Calculated properties

r²SCAN + harmonic transition-state theory run on Ti5Si3 (P63/mcm), O migration by the interstitial mechanism, in the fastest direction, along [001] (remark: not checked against measurements) finished: log₁₀[D(100 °C)/(m² s⁻¹)] = -41.4, log₁₀[D(400 °C)/(m² s⁻¹)] = -25.8, log₁₀[D(800 °C)/(m² s⁻¹)] = -18.6, apparent activation energy of the diffusion coefficient at 400 °C = 2.59 eV, log10 of the diffusion pre-exponential factor D0 (m²/s) at 400 °C = -6.5